Task: estimate the r2SCAN result for an In atom (bonded to 5 O and 1 H; to 6 O without the defect; 1.93 Å from the defect) at an O vacancy holding one H (charge -1; as H on metal; the missing O was bonded to 1 In, 1 Ga and 1 Zn; nearest metals Zn at 1.6 Å, In at 2.0 Å, Ga at 2.5 Å, Zn at 3.1 Å and Zn at 3.5 Å) in a-InGaZnO4 model prepared by cooling at 270 K/ps (remark: such values missed their lab check, which had only other elements; a learned potential made the glass; it may ionize in a larger cell; metals trap two of the electrons, and in HSE06 such forms are almost never as stable as charge +1; includes a lasting rearrangement of the glass).
Answer: quadrupole coupling C_Q of ¹¹⁵In 191 MHz and field-gradient asymmetry η 0.64

Task: estimate the HSE06 on r2SCAN geometries result for an In atom (bonded to 4 O; to 5 O without the defect; 2.84 Å from the defect) at an O vacancy holding one H (charge +1; as H on metal; the missing O was bonded to 1 In, 1 Ga and 2 Zn; nearest metals Ga at 1.9 Å, Zn at 2.0 Å, Zn at 2.4 Å, In at 2.8 Å and Zn at 3.6 Å) in amorphous mixed oxide of indium, gallium and zinc in the atomic proportions 1:3:6 (remark: such values missed their lab check, which had only other elements; a learned potential made the glass).
Answer: quadrupole coupling C_Q of ¹¹⁵In 301 MHz

Task: estimate the r2SCAN result for an In atom (with a share of the trapped electrons; neighbours O at 2.17 and 2.23 Å; nearest metal Ga at 3.01 Å; 3.64 Å from the defect) at an O vacancy holding one H (charge -1; as H on metal; the missing O was bonded to 1 In and 2 Ga; nearest metals Ga at 1.8 Å, In at 2.1 Å, Ga at 2.7 Å, In at 3.2 Å and Zn at 3.3 Å) in amorphous In-Ga-Zn oxide (In:Ga:Zn = 2:1:1) (remark: such values missed their lab check, which had only other elements; a learned potential made the glass; it may ionize in a larger cell; metals trap two of the electrons, and in HSE06 such forms are almost never as stable as charge +1; includes a lasting rearrangement of the glass).
Answer: quadrupole coupling C_Q of ¹¹⁵In 292 MHz and field-gradient asymmetry η 0.83

Task: estimate the r2SCAN result for an In atom (bonded to 6 O; to 5 O without the defect; 2.60 Å from the defect) at interstitial H (charge -1; as a hydroxyl; nearest metals Zn at 2.3 Å, In at 2.5 Å, In at 2.6 Å, In at 2.6 Å and In at 2.8 Å) in amorphous mixed oxide of indium, gallium and zinc in the atomic proportions 4:1:1 (remark: such values missed their lab check, which had only other elements; a learned potential made the glass; it may ionize in a larger cell; metals trap two of the electrons, and in HSE06 such forms are almost never as stable as charge +1).
Answer: quadrupole coupling C_Q of ¹¹⁵In -269 MHz and field-gradient asymmetry η 0.84

Q: What does HSE06 on r2SCAN geometries give for an In atom (bonded to 4 O; 3.23 Å from the defect) at an O vacancy holding two H (charge +2; as one H on metal and a hydroxyl; the missing O was bonded to 3 In and 1 Ga; nearest metals In at 2.1 Å, Ga at 2.1 Å, In at 2.4 Å, In at 2.6 Å and In at 3.3 Å) in amorphous In-Ga oxide (In:Ga = 2:1) (remark: such values missed their lab check, which had only other elements; a learned potential made the glass; the sign means little, as η is near 1)?
A: The quadrupole coupling C_Q of ¹¹⁵In is 98 MHz.

Task: estimate the r2SCAN result for an In atom (bonded to 6 O at 2.10 to 2.57 Å) in amorphous mixed oxide of indium, gallium and zinc in the atomic proportions 2:2:1 (defect-free, quenched sample 8) (remark: such values missed their lab check, which had only other elements; a learned potential made the glass).
Answer: quadrupole coupling C_Q of ¹¹⁵In -173 MHz and field-gradient asymmetry η 0.87

Task: estimate the LAK on r2SCAN geometries result for an In atom (bonded to 6 O; 2.50 Å from the defect) at interstitial H (charge +1; as a hydroxyl; nearest metals Ga at 2.4 Å, In at 2.5 Å, Ga at 2.6 Å, In at 2.7 Å and Ga at 2.8 Å) in amorphous InGaO_x (In/Ga = 1/2) (remark: such values missed their lab check, which had only other elements; a learned potential made the glass).
Answer: quadrupole coupling C_Q of ¹¹⁵In 125 MHz

Task: estimate the LAK on r2SCAN geometries result for an In atom (bonded to 6 O at 2.12 to 2.33 Å) in amorphous mixed oxide of indium, gallium and zinc in the atomic proportions 10:1:1 (defect-free, quenched sample 3) (remark: such values missed their lab check, which had only other elements; a learned potential made the glass).
Answer: quadrupole coupling C_Q of ¹¹⁵In 156 MHz

Task: estimate the HSE06 on r2SCAN geometries result for an In atom (bonded to 4 O; 2.77 Å from the defect) at an O vacancy (charge +2; the missing O was bonded to 3 In; nearest metals In at 2.4 Å, In at 2.6 Å, In at 2.8 Å, In at 3.8 Å and In at 3.9 Å) in non-crystalline In2O3 (remark: such values missed their lab check, which had only other elements; a learned potential made the glass).
Answer: quadrupole coupling C_Q of ¹¹⁵In 431 MHz

Q: What does r2SCAN give for an In atom (neighbours O at 2.10, 2.12, 2.13, 2.14 and 2.18 Å; nearest metal Zn at 2.97 Å; 2.17 Å from the defect) at an O vacancy (charge +2; the missing O was bonded to 3 In; nearest metals In at 2.2 Å, In at 2.9 Å, In at 3.0 Å, Zn at 3.1 Å and Ga at 3.6 Å) in amorphous In-Ga-Zn oxide (In:Ga:Zn = 2:1:2) (remark: such values missed their lab check, which had only other elements; a learned potential made the glass)?
A: The quadrupole coupling C_Q of ¹¹⁵In is 223 MHz and the field-gradient asymmetry η is 0.23.

Q: What does LAK on r2SCAN geometries give for an In atom (bonded to 5 O at 2.08 to 2.25 Å) in amorphous mixed oxide of indium, gallium and zinc in the atomic proportions 3:1:1 (defect-free, quenched sample 4) (remark: such values missed their lab check, which had only other elements; a learned potential made the glass)?
A: The quadrupole coupling C_Q of ¹¹⁵In is 295 MHz.

Task: estimate the r2SCAN with semicore states result for an In atom (bonded to 5 O at 2.04 to 2.38 Å) in amorphous In-Ga-Zn oxide (In:Ga:Zn = 5:1:3) (defect-free, quenched sample 2) (remark: such values missed their lab check, which had only other elements; a learned potential made the glass).
Answer: quadrupole coupling C_Q of ¹¹⁵In -411 MHz

Task: estimate the r2SCAN result for an In atom (bonded to 6 O; 3.73 Å from the defect) at an O vacancy holding two H (charge 0; as two H on metals; the missing O was bonded to 2 In and 1 Ga; nearest metals Ga at 1.9 Å, In at 2.1 Å, In at 2.2 Å, Ga at 3.6 Å and In at 3.7 Å) in amorphous In-Ga oxide (In:Ga = 1:1) (remark: such values missed their lab check, which had only other elements; a learned potential made the glass).
Answer: quadrupole coupling C_Q of ¹¹⁵In -162 MHz and field-gradient asymmetry η 0.55

Q: What does r2SCAN give for an In atom (bonded to 6 O at 2.11 to 2.32 Å) in amorphous mixed oxide of indium, gallium and zinc in the atomic proportions 4:2:3 (defect-free, quenched sample 5) (remark: such values missed their lab check, which had only other elements; a learned potential made the glass)?
A: The quadrupole coupling C_Q of ¹¹⁵In is -134 MHz and the field-gradient asymmetry η is 0.51.

Task: estimate the HSE06 on r2SCAN geometries result for an In atom (bonded to 6 O at 2.07 to 2.33 Å) in amorphous In-Ga-Zn oxide (In:Ga:Zn = 1:1:4) (defect-free, quenched sample 4) (remark: such values missed their lab check, which had only other elements; a learned potential made the glass).
Answer: quadrupole coupling C_Q of ¹¹⁵In 91 MHz

Q: What does LAK on r2SCAN geometries give for an In atom (bonded to 5 O at 2.06 to 2.29 Å) in amorphous mixed oxide of indium, gallium and zinc in the atomic proportions 3:1:2 (defect-free, quenched sample 1) (remark: such values missed their lab check, which had only other elements; a learned potential made the glass)?
A: The quadrupole coupling C_Q of ¹¹⁵In is -237 MHz.